Relaxed structures from a DFT study of vanadium (V, which isn't a vacancy) on Ga's site in GaAl3P4 (P-43m)

They can include metastable forms and reference structures, such as a clean host or a free molecule. Learned potentials proposed many of the starting structures, and made any amorphous part.

A periodic cell (Al18Ga5P24V, charge -2, net moment 4 μB), relaxed in HSE06:
48
Lattice="-5.4726 -5.4726 5.4726 -5.4726 5.4726 5.4726 -5.4726 0 -10.9453" pbc="T T T"
P -6.888 -1.4 -9.526
P -6.85 1.364 -6.857
Al -8.223 -2.761 -5.457
Ga -5.474 0.011 -5.504
Al -8.217 2.76 -5.509
P -9.532 -4.087 -4.062
P -6.834 -1.355 -4.12
P -9.579 1.388 -4.114
Al -10.924 -2.756 -2.753
Al -8.221 0.008 -2.758
Al -5.484 -2.727 -2.733
Al -13.675 -0.035 -2.731
Al -2.729 0.029 -2.739
Al -10.971 2.752 -2.741
P -9.581 -1.352 -1.366
P -4.098 -1.368 -1.386
P -12.311 1.356 -1.364
P -6.844 1.377 -1.389
P -9.563 4.099 -1.375
P -6.83 -4.103 -1.346
Al -8.204 -2.716 -0.002
Ga -10.954 0.003 0.011
Ga -5.462 0.007 -0.018
Al -8.209 2.736 -0.002
P -9.583 -4.1 1.341
P -12.319 -1.37 1.38
P -6.829 -1.35 1.36
P -9.574 1.374 1.383
P -4.103 1.362 1.357
P -6.851 4.099 1.367
Al -5.484 -2.756 2.747
Al -10.933 -2.728 2.724
Al -13.687 0.03 2.732
Al -2.742 -0.032 2.725
Al -5.441 2.756 2.738
Al -8.191 0.01 2.75
P -6.878 -4.086 4.05
P -9.579 -1.358 4.107
P -4.107 -1.378 4.108
P -6.836 1.39 4.108
Al -8.19 -2.759 5.445
Ga -10.938 0.006 5.495
Ga -5.471 -0.016 5.469
Al -8.205 2.756 5.5
V -5.482 5.463 5.479
P -6.832 -1.379 6.831
P -9.565 1.36 6.85
P -9.536 -1.384 9.53

A periodic cell (Al18Ga5P24V, charge +2), relaxed in DD-RSH-CAM:
48
Lattice="-5.4726 -5.4726 5.4726 -5.4726 5.4726 5.4726 -5.4726 0 -10.9453" pbc="T T T"
Al -8.225 0.056 -8.187
P -6.85 1.386 -6.829
Al -8.18 -2.714 -5.523
Ga -5.475 -0.004 -5.451
Al -8.196 2.735 -5.419
P -9.628 -4.146 -4.158
P -6.853 -1.39 -4.097
P -9.567 1.364 -4.099
Al -2.757 -0.043 -2.754
Al -10.987 -2.715 -2.715
Al -8.199 -0.01 -2.733
Al -10.885 2.736 -2.729
Al -5.476 2.723 -2.73
P -6.848 -4.099 -1.394
P -9.555 -1.394 -1.386
P -4.118 -1.367 -1.372
P -12.305 1.385 -1.392
P -6.85 1.366 -1.37
P -9.572 4.113 -1.364
Al -8.207 -2.76 -0.003
Ga -10.919 -0.003 -0.019
Ga -5.493 -0.003 0.01
Al -8.207 2.73 -0.004
P -1.318 -1.307 1.313
P -9.567 -4.099 1.386
P -12.296 -1.364 1.364
P -6.857 -1.394 1.378
P -9.563 1.367 1.364
P -4.112 1.387 1.387
P -6.842 4.115 1.357
Al -5.429 -2.716 2.708
Al -13.658 -0.044 2.747
Al -8.214 -0.011 2.725
Al -10.94 2.723 2.721
Al -5.53 2.737 2.722
P -9.562 -1.391 4.088
P -4.093 -1.368 4.09
P -6.848 1.364 4.092
P -6.788 -4.148 4.154
Ga -10.939 -0.005 5.442
Al -8.219 2.733 5.414
V -5.475 -5.458 5.475
Al -8.234 -2.714 5.516
Ga -5.471 0.014 5.468
P -6.849 -1.364 6.849
P -9.567 1.383 6.827
Al -8.19 0.056 8.181
P -9.632 -1.301 9.632

A periodic cell (Al18Ga5P24V, charge +1, net moment 1 μB), relaxed in DD-RSH-CAM:
48
Lattice="-5.4726 -5.4726 5.4726 -5.4726 5.4726 5.4726 -5.4726 0 -10.9453" pbc="T T T"
Al -8.202 0.034 -8.212
P -6.835 1.374 -6.837
P -9.587 4.1 -6.8
V -10.947 -5.463 -5.468
Al -8.181 -2.705 -5.507
Ga -5.459 0.002 -5.459
Al -8.193 2.719 -5.441
P -9.578 -4.088 -4.145
P -6.84 -1.37 -4.102
P -9.568 1.358 -4.097
Al -10.969 -2.725 -2.736
Al -8.203 -0.007 -2.733
Al -2.736 -0.024 -2.736
Al -10.912 2.737 -2.74
Al -5.471 2.732 -2.734
P -6.86 -4.096 -1.394
P -9.569 -1.387 -1.382
P -4.111 -1.37 -1.373
P -12.308 1.384 -1.385
P -6.844 1.37 -1.375
P -9.57 4.105 -1.368
Al -8.206 -2.743 -0.002
Ga -10.932 0 -0.013
Ga -5.481 0.001 0.004
Al -8.207 2.731 -0.003
P -9.555 -4.097 1.386
P -12.302 -1.37 1.365
P -6.843 -1.386 1.376
P -9.57 1.37 1.368
P -4.108 1.384 1.38
P -6.844 4.106 1.361
Al -5.447 -2.728 2.728
Al -13.678 -0.025 2.728
Al -8.211 -0.007 2.725
Al -10.944 2.732 2.725
Al -5.502 2.739 2.734
P -6.837 -4.091 4.142
P -9.574 -1.371 4.094
P -4.086 -1.356 4.081
P -6.845 1.357 4.089
Ga -10.955 0.001 5.45
Al -8.222 2.716 5.433
Al -8.234 -2.705 5.501
Ga -5.47 0.003 5.469
P -9.58 1.372 6.832
P -6.836 4.094 6.8
P -6.858 -1.353 6.856
Al -8.213 0.034 8.207

A periodic cell (Al18Ga5P24V, net moment 2 μB), relaxed in DD-RSH-CAM:
48
Lattice="-5.4726 -5.4726 5.4726 -5.4726 5.4726 5.4726 -5.4726 0 -10.9453" pbc="T T T"
P -6.84 1.369 -6.851
Al -8.198 -2.726 -5.478
Ga -5.463 0.002 -5.484
Al -8.202 2.73 -5.477
P -9.554 -4.08 -4.088
P -6.835 -1.364 -4.108
P -9.569 1.372 -4.102
Al -10.945 -2.726 -2.734
Al -5.475 -2.735 -2.739
Al -13.672 0.003 -2.743
Al -8.208 -0.002 -2.742
Al -2.74 0.004 -2.746
Al -10.942 2.73 -2.735
P -6.845 -4.097 -1.37
P -9.574 -1.365 -1.369
P -4.096 -1.376 -1.382
P -12.312 1.37 -1.368
P -6.845 1.375 -1.383
P -9.565 4.097 -1.378
Al -8.207 -2.731 -0.003
Ga -10.943 0.002 0.008
Ga -5.47 0.001 -0.017
Al -8.207 2.734 -0.003
P -9.571 -4.096 1.363
P -12.318 -1.376 1.373
P -6.84 -1.363 1.363
P -9.569 1.376 1.377
P -4.103 1.37 1.362
P -6.849 4.098 1.371
Al -10.941 -2.735 2.732
Al -5.471 -2.725 2.727
Al -13.674 0.003 2.738
Al -8.207 -0.002 2.735
Al -2.744 0.003 2.737
Al -5.473 2.732 2.728
P -6.86 -4.08 4.082
P -9.579 -1.365 4.101
P -4.1 -1.368 4.1
P -6.846 1.373 4.096
V -5.474 -5.467 5.473
Al -8.215 -2.725 5.471
Ga -10.951 0.002 5.475
Ga -5.471 0.003 5.469
Al -8.215 2.728 5.471
P -6.842 -1.367 6.84
P -9.577 1.368 6.847
P -6.862 4.082 6.858
P -9.557 -1.387 9.557

A periodic cell (Al18Ga5P24V, charge -1, net moment 3 μB), relaxed in DD-RSH-CAM:
48
Lattice="-5.4726 -5.4726 5.4726 -5.4726 5.4726 5.4726 -5.4726 0 -10.9453" pbc="T T T"
P -6.819 1.363 -6.861
Al -8.212 -2.733 -5.46
Ga -5.456 0.002 -5.49
Al -8.188 2.731 -5.509
P -9.543 -4.076 -4.094
P -6.834 -1.354 -4.112
P -9.572 1.394 -4.11
Al -10.919 -2.738 -2.761
Al -13.656 -0.004 -2.757
Al -8.213 0.013 -2.751
Al -5.474 -2.721 -2.738
Al -2.732 0.038 -2.74
Al -10.964 2.725 -2.718
P -14.96 -1.411 -1.455
P -6.836 -4.085 -1.361
P -9.575 -1.356 -1.376
P -4.089 -1.37 -1.385
P -12.314 1.358 -1.35
P -6.844 1.383 -1.385
P -9.558 4.101 -1.388
Al -8.205 -2.711 -0.003
Ga -10.944 -0.003 0.013
Ga -5.469 0 -0.02
Al -8.209 2.742 -0.004
P -4.1 1.365 1.344
P -9.575 -4.083 1.354
P -12.326 -1.372 1.375
P -6.835 -1.354 1.368
P -9.57 1.381 1.379
P -6.856 4.097 1.378
P -1.482 -1.446 1.475
Al -10.942 -2.722 2.728
Al -5.488 -2.737 2.748
Al -13.677 0.04 2.729
Al -8.201 0.011 2.743
Al -5.444 2.737 2.719
Al -2.765 0.002 2.755
P -6.86 -4.078 4.077
P -9.579 -1.358 4.102
P -4.112 -1.363 4.113
P -6.84 1.394 4.099
Al -8.195 -2.736 5.448
Ga -10.956 -0.004 5.482
Ga -5.473 0.004 5.469
Al -8.235 2.723 5.493
V -5.492 5.364 5.493
P -6.829 -1.365 6.827
P -9.594 1.357 6.852

A periodic cell (Al18Ga5P24V, charge -2, net moment 4 μB), relaxed in DD-RSH-CAM:
48
Lattice="-5.4726 -5.4726 5.4726 -5.4726 5.4726 5.4726 -5.4726 0 -10.9453" pbc="T T T"
P -6.831 1.363 -6.856
Al -8.206 -2.732 -5.456
Ga -5.461 0.012 -5.489
Al -8.194 2.745 -5.501
P -9.547 -4.073 -4.092
P -6.836 -1.35 -4.108
P -9.576 1.389 -4.114
Al -13.65 -0.019 -2.758
Al -8.217 0.022 -2.753
Al -10.92 -2.734 -2.749
Al -5.474 -2.731 -2.739
Al -2.723 0.043 -2.734
Al -10.954 2.735 -2.717
P -6.838 -4.083 -1.362
P -9.572 -1.354 -1.374
P -4.087 -1.368 -1.39
P -12.309 1.356 -1.354
P -6.846 1.385 -1.382
P -9.557 4.106 -1.382
Al -8.206 -2.723 -0.001
Ga -10.946 0 0.015
Ga -5.466 0.007 -0.023
Al -8.209 2.732 -0.002
P -4.101 1.365 1.348
P -9.578 -4.082 1.358
P -12.327 -1.372 1.381
P -6.837 -1.351 1.364
P -9.572 1.384 1.378
P -6.856 4.102 1.375
P -1.484 -1.449 1.483
Al -10.943 -2.732 2.732
Al -5.486 -2.733 2.733
Al -13.688 0.042 2.724
Al -8.194 0.022 2.742
Al -5.453 2.745 2.718
Al -2.77 -0.014 2.757
P -6.851 -4.075 4.073
P -9.574 -1.353 4.097
P -4.112 -1.374 4.113
P -6.835 1.389 4.103
Al -8.2 -2.736 5.44
Ga -10.954 0.006 5.479
Ga -5.473 -0.02 5.47
Al -8.229 2.734 5.485
V -5.493 5.352 5.495
P -6.833 -1.376 6.827
P -9.584 1.353 6.844
P -9.488 -1.412 9.484
